Computed values

rev-vdW-DF2 gives a 3-monolayer WS2 film with AbA–BcB–CaC stacking order (registry given bottom first, anions in caps) (remark: not checked against measurements) a mean electrostatic potential at layer 2's atoms minus layer 1's (from the bottom) of -52.4 mV and a mean electrostatic potential at layer 3's atoms minus layer 2's (from the bottom) of -68.8 mV.
ωB97X-D3(BJ) predicts that the RuF5 + H → RuF4 + HF abstraction transition state in the gas phase (quintet path) has a Ru-F distance (breaking bond) of 1.88 Å, a Ru-F Mayer bond order (breaking bond) of 0.75, a H-F distance (forming bond) of 1.86 Å and a H-F Mayer bond order (forming bond) of 0.12.